Simulation summary

Crystal, System, Method, Remark, "Segregation energy, E(Ti at this site) − E(Ti at film center) [eV per Ti]"
unsupported (111) nanosheet comprising 6 cationic layers of orthorhombic Pca21-ZrO₂, "polar axis c, with 1 × (OH⁻ added on the positive face and H⁺ added on the negative face), doped with 1 Ti for Zr per 46 Å² cell, dopants in the outermost cation layer at the polarization's positive face", LDA on r2SCAN+rVV10 geometries, the same calculation in r2SCAN+rVV10 missed its lab check, -0.355